Computed values

According to LDA, Se substituting for I in a sheet of La2GeI2 (1 in 14) (remark: doubtful) has a work function of 5.08 eV.

According to r2SCAN, a neutral nitrogen interstitial defect (Nᵢ) in trigonal Al₃Pt₂Y [P3̄m1, #164] (supercell size: 54 atoms) has a largest shift of a host atom of 0.360 Å.

At the r2SCAN level, WPt2 [Cmcm] shows a formation energy of -0.34 eV/atom.

At the r2SCAN level, a (001)-oriented surface of monoclinic Pd₃Ta [P2₁/m, #11] (9.0 Å thick film) shows a mean distance to the nearest neighbour of 2.653 Å, a distance between the film's outermost nuclei of 6.934 Å and a shortest distance between two atoms of 2.577 Å.

At the r2SCAN level, a neutral Ti interstitial in TiNbAlN [P-6m2] (32-atom cell) shows a largest shift of a host atom of 1.691 Å.

At the WC level, tetragonal RhTi₂ [I4/mmm, #139] shows a density of states within about 0.4 eV of the Fermi level of 0.644 states/eV per atom.

At the HSE06+D3(BJ) level, an iodine-on-selenium substitution (I_{Se}) (site 2 of 5) in triclinic Se₁₀Sn₃Ti₂ [P1̄, #2] (1 of 20 replaced) shows a density of states within about 0.4 eV of the Fermi level of 0.122 states/eV per atom.

According to N12, trigonal BiSb₅Se₉ [P31m, #157] (remark: doubtful: the gap is so narrow that the bands may be inverted) has an electron effective mass of 0.14 m_e.

At the r2SCAN level, the (100) surface of YRuO3 [Pnma] (8.7 Å film) shows a magnetic moment of 0.20 μB/atom.

According to HSE06, a neutral carbon interstitial defect (Cᵢ) in orthorhombic Au₆InSn₃ [Cmc2₁, #36] (supercell size: 40 atoms) has a density of states within about 0.4 eV of the Fermi level of 0.301 states/eV per atom.

At the MACE-MPA-0 (machine-learned potential) level, the (001) surface of CaNi4Si2 [P42/mnm] (5.4 Å film) shows a surface energy of 1.71 J/m2.

At the PBEsol level, Sn substituting for Ga (site 2 of 2) in Rh4CuZnGa2 [P4/mmm] (1 in 8) shows a substitution energy of 0.26 eV.